Crystal & Symmetry & Case & Theory & Static dielectric constant & lab value \\
\hline
BiRb$_{2}$SbO$_{4}$ & C2 & - & DFT (PBEsol) & 11.2 & - \\
Al$_{2}$AgLiSe$_{4}$ & I$\bar{4}$ & - & DFT (PBEsol) & 8.4 & - \\
GaAlN2 & Cm & +0.75% uniaxial strain along [100] & DFT (PBEsol) & 9.6 & - \\
CaKClBr$_{2}$ & Cmcm & - & r2SCAN meta-GGA & 6.1 & - \\
K$_{3}$H$_{3}$BrCl$_{2}$I$_{3}$ & P1 & - & r2SCAN meta-GGA & 5.1 & - \\
Sr2SeH2 & I4/mmm & +6.75% shear strain between [110] and [001] & DFT-LDA & 12.4 & - \\
Cs2AgRhF6 & Fm-3m & - & r2SCAN meta-GGA & 6.7 & - \\
lanthanum scandate & P$\bar{6}$m2 & - & DFT (PBEsol) & 16.9 & LaScO3 (Pnma): static permittivity = 30 (298 K) \\